Simulation summary

Q: What does harmonic transition-state theory on rev-vdW-DF2 give for the reaction MoCp(CO)2(NO)* + O* → Mo(cyclo[CCHCHCHCH])(CO)2(NO)* + OH* on Mo(110) precovered with 4.6 O per nm² (1.75 nm² cell) (remark: this method missed its lab check on clean surfaces' barriers; the barrier may be too high, as the path starts above the reactants' lowest state; may be too fast, as any rise to the separated fragments isn't counted)?
A: The log10(k_f/s⁻¹) at 200 °C, per site at unit coverages is -16.7, the log10(k_f/s⁻¹) at 300 °C, per site at unit coverages is -11.4 and the log10(k_f/s⁻¹) at 400 °C, per site at unit coverages is -7.7.

Task: estimate the harmonic transition-state theory on rev-vdW-DF2 result for the reaction Ir(chd)* → Ir* + chd* on Ir(100) (chd: 1,3-cyclohexadiene) (remark: this method missed its lab check on barriers; the barrier may be too low, as DFT didn't follow the whole path; the saddle is mainly another motion than the bond's breaking).
Answer: log10(k_1/s⁻¹), forward step, T = 200 °C 1.1, log10(k_1/s⁻¹), forward step, T = 300 °C 3.1, log10(k_1/s⁻¹), forward step, T = 400 °C 4.4 and base-10 logarithm of the per-site reverse rate constant in s⁻¹ at 300 °C and unit coverages 2.8

Q: What does ωB97M-V/SMD//B3LYP-D4 give for the second transition state in the aqueous cleavage of the Si-O bond of Si(OH)3-OH by HF2⁻ (4 further explicit waters, etchant at 1 mol/L, associative path; at this point: H transfer)?
A: The WBI(Si–O_leaving) is 0.45, the partial charge on the central Si from IAO population analysis is 1.91 e and the IAO charge on the leaving O is -0.77 e.

Q: What does r²SCAN on HSE06 geometries give for O-site C neighboring Al-site Zn (C_O–Zn_Al) in α-aluminium oxide (space group #167) (charge -1, spin 1, about C1 symmetry, nucleus: Al with 5 O at 1.86 to 1.97 Å and 1 C at 2.07 Å, 2.07 Å from the atom with the most spin) (remark: the isotropic part lacks core polarization)?
A: The ²⁷Al Fermi contact coupling A_iso is 35.6 MHz and the b(²⁷Al) = (A_∥ − A_iso)/2 is 5.78 MHz.

Task: estimate the HSE06 result for Al-site Mg neighboring Al-site Ti (Mg_Al–Ti_Al) in aluminium nitride (AlN) (charge +1, spin 1/2, about Cs symmetry, nucleus: N with 3 Al at 1.91 Å and 1 Mg at 2.21 Å, with the most spin).
Answer: ¹⁴N A-tensor eigenvalue of smallest magnitude -14.4 MHz, ¹⁴N A-tensor eigenvalue of intermediate magnitude -14.4 MHz, principal ¹⁴N hyperfine coupling constant of largest magnitude 78.6 MHz and core spin-polarisation contribution to the ¹⁴N Fermi contact term -30.8 MHz

Q: What does r2SCAN give for an O atom (neighbours Ga at 1.84 Å (which has 4 O), Ga at 2.08 Å (6 O), In at 2.13 Å (4 O), In at 2.39 Å (6 O)) in amorphous phase of In-Ga-Zn-O with 3:2:1 cation stoichiometry (defect-free, quenched sample 5) (remark: not checked against measurements; a learned potential made the glass)?
A: The initial-state chemical shift of the O 1s binding energy from its mean in the defect-free film is 0.54 eV.

Task: estimate the ωB97M-V/SMD//B3LYP-D4 result for the third transition state in the aqueous cleavage of the Si-O bond of Si(OH)F2-OH by HF2⁻ with NH4⁺ (3 further explicit waters, etchant at 1 mol/L, its parts already together, associative path; at this point: Si-O breaks).
Answer: WBI(Si–O_leaving) 0.09, partial charge on the central Si from IAO population analysis 2.09 e and IAO charge on the leaving O -0.82 e

Task: estimate the PBE0-D3(BJ)//ωB97X-D3(BJ) result for gaseous Ni(EtCp)(SiH3) (remark: the singlet is spin-contaminated, so the true gap may be twice this).
Answer: singlet–triplet splitting E(S) − E(T) 35.2 kJ mol⁻¹

Q: What does B3LYP-D4/C-PCM give for the cleavage of the Mo–O bond by HF in water for the MoO2(OH)-OMoO2OH cluster model of MoO3 (6 further explicit waters, etchant at 1 mol/L, a path on which the metal first binds the new group) (remark: this method missed its lab check; the metal has fewer neighbors than in many solids, so may react far more easily than its film; the metal may hold too few waters; ωB97M-V's barriers on metals are below measured ones; forms with a further bridge, which can be much lower, were left out)?
A: The Gibbs free energy increase at 25 °C between the two points that define the ωB97M-V barrier is 42.0 kJ mol⁻¹.

Task: estimate the HSE06 result for Si-site Ti (Ti_Si) in sinoite (disilicon dinitride oxide) (net spin 0 μB at charge 0 and 1 μB at charge -1) (remark: such energies were too low in their lab check).
Answer: classical (Franck-Condon) emission energy for radiative electron capture at charge 0 1.34 eV, vertical absorption energy for exciting an electron from the defect at charge -1 to the conduction band 3.27 eV, vertical transition energy for radiative hole capture, initial charge state -1 3.33 eV and vertical optical transition energy for hole ionization at q = 0 5.26 eV

Q: What does HSE06 at r²SCAN's lattice give for Ge-site P (P_Ge) in alpha-quartz germanium oxide (space group #152) (charge +1, C2 symmetry, local vibrational mode: the 2nd highest of 9, mainly a stretch of O-P) (remark: its lab check passed, but had no case like this)?
A: The harmonic vibrational wavenumber is 1104 1/cm.

Task: estimate the rev-vdW-DF2 result for Rh_Si in C54-TiSi2(131) (Si/Ti termination, site depth 2.8 Å) (axes a < b < c) (remark: this method missed its lab check on pure metals).
Answer: reaction energy ΔE for host + Rh(s) → Rh-substituted host + Si(s) 0.41 eV and segregation energy ΔE_seg referenced to a like site 4.6 Å beneath the surface (negative values favour this site) -0.57 eV

Task: estimate the rev-vdW-DF2 result for the ML ZrSe2/ML Ga2Se3 vdW heterostructure (Ga2Se3 in the polar α-In2Se3 phase) (1×1 on 1×1 cells, the polar layer strained to fit, the polar layer's dipole away from ZrSe2, which lies on its sixfold side) (remark: not checked against measurements).
Answer: electrostatic potential difference (top vacuum minus bottom vacuum) -1.118 V

Q: What does LC-ωPBE-D3(BJ)/SMD//B3LYP-D4 give for the aqueous cleavage of the Si-Ge bond of Si(OH)-Ge at a corner of a ten-atom cage cut from silicon and capped with H, as on a (111) face, with Si elsewhere (a cluster model of SiGe) by F⁻ (3 further explicit waters, etchant at 1 mol/L, associative path) (remark: this method missed its lab check)?
A: The Gibbs free energy of association of the separated reactants into the reactant complex at 25 °C is 22.5 kJ mol⁻¹, the free energy of the Si–F bond-forming transition state TS1 relative to the isolated reactants at 25 °C is 50.6 kJ mol⁻¹, the G(first intermediate, adduct) − G(separated reactants) at 25 °C is 49.7 kJ mol⁻¹, the free energy of intermediate 2, with the bond cleaved and a new group on the centre, relative to the isolated reactants at 25 °C is 49.4 kJ mol⁻¹, the free energy of the third activated complex (H transfer) relative to the sum of the individual reactant free energies at 25 °C is 80.0 kJ mol⁻¹ and the product-complex free energy at 25 °C, referenced to the free reactants is -7.7 kJ mol⁻¹.

Q: What does r2SCAN give for Y migration by the vacancy mechanism in Re (space group P63/mmc) (on Re's site, paired with a vacancy of Re) (remark: not checked against measurements)?
A: The energy barrier for migration parallel to [001] is 2.04 eV, the upper bound on the barrier to 3D long-range migration, E_m is 2.08 eV and the maximum saddle-point energy of the dopant-moving jumps, with the lowest dopant–vacancy pair as zero is 2.04 eV.

Task: estimate the rev-vdW-DF2 result for Co(acac)3 adsorbed on Co/Si-terminated CoSi2(110) (acac: acetylacetonate) (remark: this method missed its lab check on binding energies).
Answer: harmonic Gibbs free energy of adsorption at 10 Pa and 200 °C -0.15 eV, harmonic Gibbs free energy of adsorption at 10 Pa and 300 °C 0.24 eV and harmonic Gibbs free energy of adsorption at 10 Pa and 400 °C 0.62 eV

Q: What does HISS give for a Zn substitutional neighboring C at an interstitial site (Zn_Si–C_i) in elemental silicon (Si) (net spin 1 μB at charge -1 and 0 μB at charge -2, in a metastable form at charge -1) (remark: the same atoms are lower as another defect; such barriers missed their lab check, and real ones can be far lower)?
A: The classical barrier to electron trapping by the defect in charge state -1, from configuration-coordinate curves is 0.00 eV, the E_b (Marcus), electron capture, q = -1 is 0.00 eV and the activation barrier for capture of a hole at charge -2, Marcus model is 2.49 eV.

Q: What does PBEsol on HSE06 geometries give for Ga-site Mg neighboring N-site P (Mg_Ga–P_N) in gallium mononitride (GaN) (charge 0, spin 1/2, about C3v symmetry, nucleus: P with 3 Ga at 2.23 Å and 1 Mg at 2.49 Å, part of the defect and with the most spin) (remark: the isotropic part lacks core polarization; in a test radical the isotropic part was over 25% off the all-electron value)?
A: The ³¹P Fermi contact hyperfine constant is 151 MHz and the dipolar ³¹P hyperfine coupling T (A∥ = A_iso + 2T) is 169 MHz.

Task: estimate the TASK result for O interstitial near the amorphous HfO2/amorphous Al2O3 interface (5.8 Å into the amorphous HfO2 from interface 1, bonded to 3 Hf + 1 O at charge +2, bonded to 4 Hf at charge -2) (remark: one site in one model; the glass itself may hold the carrier; the same calculation in HSE06 missed its lab check).
Answer: Fermi level above the amorphous HfO2 VBM at which charge states +2 and 0 have equal formation energy 0.22 eV

Task: estimate the r2SCAN result for Sn at the coincidence interface of Ru(0001) with Si-terminated 3C-SiC(111) (most stable site, one solute atom per 0.76 nm², matched at 4:3 surface cells, rotated by 30°, SiC strained by 1.4% and 1.4%) (remark: an idealized interface, with no sites tried inside the SiC).
Answer: solute-to-nearest-Ru distance for the Sn solute 2.67 Å, solute-to-nearest-C distance for the Sn solute 2.82 Å, solute-to-nearest-Si distance for the Sn solute 2.95 Å, QTAIM charge of the Sn solute 0.65 e, Hirshfeld magnetic moment of the Sn solute 0.00 μ_B and Voronoi volume of the Sn solute 15.3 Å^3

Q: What does HISS give for O-site N (N_O) in orthorhombic hafnium dioxide (HfO2) (space group #29) (on the O site with 4 Hf neighbours at a mean 2.18 Å, net spin 1 μB at charge 0 and 0 μB at charge -1, in a metastable form at charge 0)?
A: The ΔQ in the one-dimensional configuration coordinate diagram (0/-1) is 3.34 amu^½ Å and the max. atomic displacement, 0/-1 is 0.13 Å.

Q: What does ωB97M-V/C-PCM//B3LYP-D4 give for the aqueous reaction Si(NH2)3-NH2 + HF2⁻ (Si–N scission, SiN_x cluster model) (2 further explicit waters, etchant at 1 mol/L, associative path) (remark: this method missed its lab check)?
A: The Gibbs free energy of association of the separated reactants into the reactant complex at 25 °C is 39.7 kJ mol⁻¹, the free energy of the Si–F bond-forming transition state TS1 relative to the isolated reactants at 25 °C is 54.6 kJ mol⁻¹, the G(first intermediate, adduct) − G(separated reactants) at 25 °C is -9.8 kJ mol⁻¹, the Gibbs free energy of the second intermediate (adduct) relative to the separated reactants at 25 °C is -8.4 kJ mol⁻¹, the G_rel(TS2) at 25 °C (Si–N bond rupture, isolated reactants = 0) is 17.2 kJ mol⁻¹ and the product-complex free energy at 25 °C, referenced to the free reactants is -52.5 kJ mol⁻¹.

Task: estimate the RPBE//r²SCAN+rVV10 result for the ligand transfer F* + SiI(CH3)3 → I* + SiF(CH3)3, which hands I to a top Li atom (originally bonded to 5 F) on LiF surface with (100) orientation (1.18 nm² cell) (remark: not checked against measurements).
Answer: initial-state adsorption energy E_ads (negative values indicate binding) 0.30 eV, reaction energy before product desorption, relative to the separated reactants 0.95 eV and reaction energy from the separated reactants to the separated products, in the surface's lowest form found 0.17 eV

Task: estimate the transition-state theory on rev-vdW-DF2//r²SCAN+rVV10 result for the reaction O-H* + SnBr4 → O-SnBr3* + HBr (first ligand exchange) on (101) surface of α-cristobalite SiO2 with 4.9 Q³ silanols per nm² (1.63 nm² cell) (remark: r2SCAN+rVV10 missed its lab check on barriers; the products lie above the transition state).
Answer: lg(k/s⁻¹) for passage over the barrier from the adsorbed state at 300 °C 5.5 and lg(k/s⁻¹) for passage over the barrier from the adsorbed state at 400 °C 6.4